Calculated properties

bare tungsten(110), reaction MoCl5 → MoCl4* + Cl* at a full inhibitor layer of tris(dimethylamino)(methyl)silane (bound by SiMe(NMe2)3 → SiC5H15N2* + C2H6N*; 1.3 per nm²), 1.48 nm² cell, gas at 10 Pa
functional: transition-state theory on optB88-vdW//r²SCAN+rVV10
remark: not checked against measurements; the inhibitors move aside, over an unknown barrier; with estimated vibrations
Arrhenius activation energy of the reaction from the adsorbed state (400 °C): 0.30 eV
log10 of the rate constant of the reaction from the adsorbed state in s⁻¹ (400 °C): 11.0
log10 of the reverse rate constant in s⁻¹ (400 °C): 12.0
log10 of the forward rate per site in s⁻¹, ignoring the reverse reaction (400 °C): 4.1

bare copper(111), reaction Zr(NMe2)4 → C8H23N4Zr* + H* (by C-H scission; Zr(NMe2)4 = tetrakis(dimethylamido)zirconium), 0.88 nm² cell, gas at 10 Pa
functional: transition-state theory on r²SCAN+rVV10
remark: this method missed its lab check on sticking probabilities; crowded by its periodic images; with estimated vibrations
Arrhenius activation energy of the reaction from the adsorbed state (250 °C): 0.72 eV
log10 of the prefactor of the reaction from the adsorbed state in s⁻¹ (250 °C): 14.3
log10 of the rate constant of the reaction from the adsorbed state in s⁻¹ (250 °C): 7.3
log10 of the reverse rate constant in s⁻¹ (250 °C): 11.4
log10 of the reaction probability per collision (250 °C): 0.0

amorphous SiO2 with 4.1 OH per nm², reaction O-H* + BuCHCH2 → O-(BuCHCH2·H)* (BuCHCH2 = 1-hexene), 1.45 nm² cell, gas at 10 Pa
functional: transition-state theory on r²SCAN+rVV10
remark: this method missed its lab check on sticking probabilities; a higher saddle may lie on the way; an unconfirmed saddle; an upper limit; from a constrained structure, not a true saddle; one patch of a glass that a learned potential made; the slab has a lower form
Arrhenius activation energy of the reaction from the adsorbed state (250 °C): 1.44 eV
log10 of the prefactor of the reaction from the adsorbed state in s⁻¹ (250 °C): 12.6
log10 of the rate constant of the reaction from the adsorbed state in s⁻¹ (250 °C): -1.3
log10 of the reverse rate constant in s⁻¹ (250 °C): -3.4
log10 of the forward rate per site in s⁻¹, ignoring the reverse reaction (250 °C): -7.6

clean C54-TiSi2(001), reaction [C2H5O]* + MoO2Cl2 → Cl* + [C2H5O]MoO2Cl at a full inhibitor layer of ethanol (bound by EtOH → C2H5O* + H*; 5.1 per nm²), 1.57 nm² cell, gas at 10 Pa
functional: transition-state theory on r²SCAN+rVV10
remark: not checked against measurements; from a constrained structure, not a true saddle; the slab has a lower form; the top may be a constrained point on the way into the layer; with estimated vibrations
Arrhenius activation energy of the reaction from the adsorbed state (400 °C): 0.27 eV
log10 of the prefactor of the reaction from the adsorbed state in s⁻¹ (400 °C): 11.8
log10 of the rate constant of the reaction from the adsorbed state in s⁻¹ (400 °C): 9.7
log10 of the reaction probability per collision (400 °C): -3.6

hydroxylated (-111) surface of monoclinic ZrO2, with 4.5 bridging OH groups per nm², reaction O-H* + MoCp2H2 → O-MoH2(C5H5)* + CpH (MoCp2H2 = bis(cyclopentadienyl)dihydridomolybdenum), 1.33 nm² cell, gas at 10 Pa
functional: transition-state theory on r²SCAN+rVV10
remark: this method missed its lab check on sticking probabilities; includes a rearrangement of the surface
Arrhenius activation energy of the reaction from the adsorbed state (250 °C): 1.45 eV
log10 of the prefactor of the reaction from the adsorbed state in s⁻¹ (250 °C): 12.6
log10 of the rate constant of the reaction from the adsorbed state in s⁻¹ (250 °C): -1.4

amorphous Al2O3 surface with an OH density of 7.2 nm⁻², reaction C3H7Cl2Si* + H2 → C3H8Cl2Si + H* at a full inhibitor layer of trichloro(propyl)silane (bound by Si(nPr)Cl3 + H* → SiC3H7Cl2* + HCl; 2.7 per nm²), 1.11 nm² cell, gas at 10 Pa
functional: transition-state theory on ωB97M-V//r²SCAN+rVV10
remark: r2SCAN+rVV10 missed its lab check on layers' densities and losses; a higher saddle may lie on the way; one patch of a glass that a learned potential made; other bonds change too; the slab has a lower form
Arrhenius activation energy of the reaction from the adsorbed state (250 °C): 2.16 eV
log10 of the rate constant of the reaction from the adsorbed state in s⁻¹ (250 °C): -10.7
log10 of the reverse rate constant in s⁻¹ (250 °C): 5.1
log10 of the reaction probability per collision (250 °C): -22.9

amorphous HfO2 surface with an OH density of 6.7 nm⁻², reaction O-H* + Hf(MeCp)2Me(OMe) → O-Hf(MeCp)2Me* + MeOH (Hf(MeCp)2Me(OMe) = methoxo(methyl)bis(methylcyclopentadienyl)hafnium) at a full inhibitor layer of bis(dimethylamino)dimethylsilane (bound by SiMe2(NMe2)2 + H* → SiC4H12N* + C2H7N; 1.7 per nm²), 1.19 nm² cell, gas at 10 Pa
functional: transition-state theory on optB88-vdW//r²SCAN+rVV10
remark: not checked against measurements; a surface atom is drawn up, over an unknown barrier; from a constrained structure, not a true saddle; one patch of a glass that a learned potential made; with estimated vibrations
Arrhenius activation energy of the reaction from the adsorbed state (250 °C): 1.86 eV
log10 of the rate constant of the reaction from the adsorbed state in s⁻¹ (250 °C): -7.1
log10 of the reaction probability per collision (250 °C): -17.6

amorphous MoO3 with 4.1 OH/nm² (model of the native oxide on Mo), reaction OH* + AcOH → OAc* + H2O (AcOH = acetic acid), 1.46 nm² cell, gas at 10 Pa
functional: transition-state theory on r²SCAN+rVV10
remark: this method missed its lab check on sticking probabilities; a lower path may exist; one patch of a glass that a learned potential made
Arrhenius activation energy of the reaction from the adsorbed state (250 °C): 0.60 eV
log10 of the prefactor of the reaction from the adsorbed state in s⁻¹ (250 °C): 12.2
log10 of the rate constant of the reaction from the adsorbed state in s⁻¹ (250 °C): 6.4
log10 of the reverse rate constant in s⁻¹ (250 °C): 12.1
log10 of the reaction probability per collision (250 °C): -1.5

amorphous Ta2O5 surface with an OH density of 4.7 nm⁻², reaction C4H12NOSi* + H2 → C4H13NOSi + H* at a full inhibitor layer of bis(dimethylamino)dimethylsilane (bound by SiMe2(NMe2)2 + H* → SiC4H12N* + C2H7N; 3.1 per nm²), 1.27 nm² cell, gas at 10 Pa
functional: transition-state theory on rev-vdW-DF2//r²SCAN+rVV10
remark: r2SCAN+rVV10 missed its lab check on layers' densities and losses; an unconfirmed saddle; one patch of a glass that a learned potential made; the slab has a lower form; with estimated vibrations
Arrhenius activation energy of the reaction from the adsorbed state (250 °C): 1.68 eV
log10 of the rate constant of the reaction from the adsorbed state in s⁻¹ (250 °C): -5.9
log10 of the reverse rate constant in s⁻¹ (250 °C): 11.9
log10 of the reaction probability per collision (250 °C): -17.8

TiN(111) terminated by a full O overlayer where the next N plane would sit, with one H per three O, reaction Mo(CO)6 → Mo(CO)5* + CO, 0.93 nm² cell, gas at 10 Pa
functional: transition-state theory on r²SCAN+rVV10
remark: this method missed its lab check on sticking probabilities; the saddle may be that of another motion
Arrhenius activation energy of the reaction from the adsorbed state (250 °C): 1.31 eV
log10 of the prefactor of the reaction from the adsorbed state in s⁻¹ (250 °C): 13.2
log10 of the rate constant of the reaction from the adsorbed state in s⁻¹ (250 °C): 0.6
log10 of the reverse rate constant in s⁻¹ (250 °C): 4.4
log10 of the reaction probability per collision (250 °C): -12.3

bare ruthenium(0001), reaction Hf(OtBu)4 → C16H35HfO4* + H* (by C-H scission; Hf(OtBu)4 = tetrakis(tert-butoxo)hafnium) at a full inhibitor layer of butylphosphonic acid (bound by BuPO3H2 → PC4H10O3* + ½ H2; 5.7 per nm²), less one molecule per cell,, 1.57 nm² cell, gas at 10 Pa
functional: transition-state theory on optB88-vdW//r²SCAN+rVV10
remark: not checked against measurements; from a constrained structure, not a true saddle; the reference layer relaxed to a lower form; with estimated vibrations
Arrhenius activation energy of the reaction from the adsorbed state (250 °C): 3.89 eV
log10 of the rate constant of the reaction from the adsorbed state in s⁻¹ (250 °C): -26.2
log10 of the reaction probability per collision (250 °C): -36.5

amorphous Si3N4 with 4.3 NH2 and 4.3 NH per nm², reaction [C4H10O3Si]H* + Hf(NMe2)4 → [C4H10O3Si]Hf(NMe2)3* + HNMe2 (Hf(NMe2)4 = tetrakis(dimethylamido)hafnium) at a full inhibitor layer of butyltrihydroxysilane (bound by Si(nBu)(OH)3 + NH2* → SiC4H11O3* + NH3; 3.4 per nm²), less one molecule per cell,, 1.16 nm² cell, gas at 10 Pa
functional: transition-state theory on r²SCAN+rVV10
remark: not checked against measurements; an unconfirmed saddle; its edge-sharing tetrahedra may be unusually reactive; one patch of a glass that a learned potential made; the reference layer relaxed to a lower form; the slab has a lower form; with estimated vibrations
Arrhenius activation energy of the reaction from the adsorbed state (250 °C): 0.06 eV
log10 of the prefactor of the reaction from the adsorbed state in s⁻¹ (250 °C): 9.5
log10 of the rate constant of the reaction from the adsorbed state in s⁻¹ (250 °C): 8.9
log10 of the reverse rate constant in s⁻¹ (250 °C): 7.3
log10 of the reaction probability per collision (250 °C): 0.0

Si0.5Ge0.5(100), with OH on each dimer's Si and H on its Ge, on alternate sides of the row, reaction OH* + aniline → NHPh* + H2O, 1.22 nm² cell, gas at 10 Pa
functional: transition-state theory on optB88-vdW//r²SCAN+rVV10
remark: r2SCAN+rVV10 missed its lab check on sticking probabilities; one random arrangement of the alloy; with estimated vibrations
Arrhenius activation energy of the reaction from the adsorbed state (250 °C): 1.47 eV
log10 of the rate constant of the reaction from the adsorbed state in s⁻¹ (250 °C): -2.2
log10 of the reverse rate constant in s⁻¹ (250 °C): 1.0
log10 of the reaction probability per collision (250 °C): -12.6

amorphous InGaZnO4 surface with an OH density of 6.9 nm⁻², reaction O-H* + Hf(NMe2)4 → O-Hf(NMe2)3* + HNMe2 (Hf(NMe2)4 = tetrakis(dimethylamido)hafnium) at a full inhibitor layer of butanethiol (bound by BuSH + OH* → C4H9S* + H2O; 5.2 per nm²), less one molecule per cell,, 1.16 nm² cell, gas at 10 Pa
functional: transition-state theory on HSE06-D3(BJ)//r²SCAN+rVV10
remark: not checked against measurements; a surface atom is drawn up, over an unknown barrier; an unconfirmed saddle; one patch of a glass that a learned potential made; the slab has a lower form; with estimated vibrations
Arrhenius activation energy of the reaction from the adsorbed state (250 °C): 1.56 eV
log10 of the rate constant of the reaction from the adsorbed state in s⁻¹ (250 °C): -5.0
log10 of the reverse rate constant in s⁻¹ (250 °C): 8.6
log10 of the reaction probability per collision (250 °C): -19.2

bare molybdenum(110), reaction Mo(cht)(CO)3 → Mo(cht)(CO)2* + CO* (Mo(cht)(CO)3 = tricarbonyl(cycloheptatriene)molybdenum) at a full inhibitor layer of pyridine (bound by pyridine → C5H4N* + ½ H2; 4.6 per nm²), 1.54 nm² cell, gas at 10 Pa
functional: transition-state theory on optB88-vdW//r²SCAN+rVV10
remark: not checked against measurements; a spectator ligand has slipped on or left its metal; from a constrained structure, not a true saddle; the inhibitors move aside, over an unknown barrier; the top may be a constrained point on the way into the layer; with estimated vibrations
Arrhenius activation energy of the reaction from the adsorbed state (250 °C): 3.35 eV
log10 of the rate constant of the reaction from the adsorbed state in s⁻¹ (250 °C): -21.6
log10 of the reverse rate constant in s⁻¹ (250 °C): -18.1
log10 of the reaction probability per collision (250 °C): -33.6